Simulation summary

## CdSnYb (P-62m), (10-10) surface plane, slab thickness = 6.5 Å
SevenNet-0 (machine-learned potential) results
surface energy: 0.82 J/m^2

## BaScZn2 (P4/mmm), (110) surface, 5.0 Å film
PET-OMAD-S (machine-learned potential) results
surface energy: 0.60 J/m^2

## AlIn4Sb5 (I-4m2), (100) surface plane, slab thickness = 6.9 Å
BEEF-vdW results
remark: doubtful: it includes the strain energy of another functional's geometry
surface energy: 0.43 J/m^2

## Cu2Pt (P-3m1), (11-20) surface plane, slab thickness = 4.0 Å
DFT (PBEsol) results
surface energy: 2.15 J/m^2

## Ag2Cu7 (C2/m), (100) surface plane, slab thickness = 20.8 Å
r2SCAN meta-GGA results
surface energy: 1.41 J/m^2

## Ga2Mg6Mn (P-62m), (10-10) surface plane, slab thickness = 20.8 Å
vdW-DF-cx results
remark: not the ground state; doubtful: it includes the strain energy of another functional's geometry
surface energy: 0.90 J/m^2

## AuGe2In3Yb3 (P-62m), (10-10) surface plane, slab thickness = 6.3 Å
GAM results
remark: doubtful: it includes the strain energy of another functional's geometry
surface energy: 0.72 J/m^2

## B2LaNRh2 (I4/mmm), (100) surface plane, slab thickness = 9.7 Å
r2SCAN+rVV10 results
surface energy: 2.28 J/m^2

## Zr2PtGe (P21/m), (010) surface, 3.9 Å film
DFT (PBEsol) results
surface energy: 1.94 J/m^2

## CoRh2 (P-3m1), (10-10) surface plane, slab thickness = 4.6 Å
DFT (PBEsol) results
surface energy: 2.73 J/m^2

## KN4Rb (C2/m), (010) surface plane, slab thickness = 6.7 Å
DFT (PBEsol) results
surface energy: 0.24 J/m^2

## MnFe3Ni (R3m), (11-20) surface, 4.8 Å film
DFT (PBEsol) results
remark: doubtful
surface energy: 2.98 J/m^2

## CaMg2AsSb (P3m1), (11-20) surface, 9.0 Å film
DFT-LDA results
remark: doubtful: it includes the strain energy of another functional's geometry
surface energy: 0.81 J/m^2

## In5PAs2Sb2 (I-4m2), (100) surface, 4.4 Å film
r2SCAN meta-GGA results
surface energy: 0.43 J/m^2

## CoNi2Te2 (Ibam), (110) surface plane, slab thickness = 10.3 Å
HISS results
remark: doubtful: it includes the strain energy of another functional's geometry
surface energy: 0.95 J/m^2

## AuCu5 (Cmmm), (010) surface, 11.0 Å film
r2SCAN meta-GGA results
surface energy: 1.82 J/m^2

## GeNiZr half-Heusler, (110) surface plane, slab thickness = 10.3 Å
vdW-DF results
remark: doubtful: it includes the strain energy of another functional's geometry
surface energy: 2.07 J/m^2

## RuPt (R-3m), (11-20) surface, 4.1 Å film
MS-PBEl results
remark: doubtful: it includes the strain energy of another functional's geometry
surface energy: 2.63 J/m^2

## Co4MnNi4 (I4/mmm), (100) surface plane, slab thickness = 11.1 Å
HSE12 results
remark: doubtful: it includes the strain energy of another functional's geometry
surface energy: 1.94 J/m^2

## GePdY2 (P21/m), (010) surface plane, slab thickness = 12.8 Å
PET-MAD-S 1.6 (machine-learned potential) results
surface energy: 1.35 J/m^2

## CGeSi (I41md), (110) surface plane, slab thickness = 14.2 Å
DFT-LDA results
remark: doubtful: it includes the strain energy of another functional's geometry
surface energy: 1.61 J/m^2

## As2Mo (C2/m), (110) surface plane, slab thickness = 12.1 Å
r2SCAN+SOC results
remark: doubtful: it includes the strain energy of another functional's geometry
surface energy: 1.12 J/m^2

## In4Sc5Zr (P4/mmm), (110) surface plane, slab thickness = 7.0 Å
DFT-LDA results
remark: doubtful: it includes the strain energy of another functional's geometry
surface energy: 1.38 J/m^2

## Ta6Nb (C2/m), (100) surface, 10.3 Å film
HSE06 hybrid DFT results
remark: doubtful: it includes the strain energy of another functional's geometry
surface energy: 2.72 J/m^2